Computed values

* a free-standing (011) film of 8 cation layers cut from monoclinic (P21/c) Hf0.5Zr0.5O2, Hf and Zr in alternate planes, with 3 HCl taken up on each face per 38 Å² cell: r2SCAN+rVV10 (remark: not checked against measurements; some molecules are loosely bound and turn easily; sensitive to the arrangement of H) effective coordination number in cation layer 1 (counted from the face with the higher vacuum level) 6.0, effective coordination number in cation layer 2 (counted from the face with the higher vacuum level) 6.7, effective coordination number in cation layer 3 (counted from the face with the higher vacuum level) 6.7, effective coordination number in cation layer 4 (counted from the face with the higher vacuum level) 6.7, effective coordination number in cation layer 5 (counted from the face with the higher vacuum level) 6.7, effective coordination number in cation layer 6 (counted from the face with the higher vacuum level) 6.6
* a free-standing (0001) film of 4 cation layers cut from hexagonal (P-3m1) La2O3, indexed on a 3.9 × 3.9 × 6.1 Å cell, 2×2 cell, with 2 × (O added as a peroxide) on each face per 53 Å² cell: r2SCAN+rVV10 (remark: not checked against measurements) effective coordination number in cation layer 1 (counted from the surface, mean of both faces) 5.1, effective coordination number in cation layer 2 (counted from the surface, mean of both faces) 6.3
* free-standing (110) slab of zinc blende (F-43m) GaN, 10 cation layers thick, indexed on a 4.5 × 4.5 × 4.5 Å cell, 2×2 cell, with 3 H2O taken up on each face per 57 Å² cell: r2SCAN+rVV10 (remark: not checked against measurements) effective coordination number in cation layer 1 (counted from the surface, mean of both faces) 4.0, effective coordination number in cation layer 2 (counted from the surface, mean of both faces) 4.0, effective coordination number in cation layer 3 (counted from the surface, mean of both faces) 4.0, effective coordination number in cation layer 4 (counted from the surface, mean of both faces) 4.0, effective coordination number in cation layer 5 (counted from the surface, mean of both faces) 4.0
* 6-cation-layer brookite TiO2(111) slab in vacuum, indexed on a 9.2 × 5.4 × 5.1 Å cell, bare: r2SCAN+rVV10 (remark: not checked against measurements) effective coordination number in cation layer 1 (counted from the surface, mean of both faces) 4.9, effective coordination number in cation layer 2 (counted from the surface, mean of both faces) 5.6, effective coordination number in cation layer 3 (counted from the surface, mean of both faces) 5.8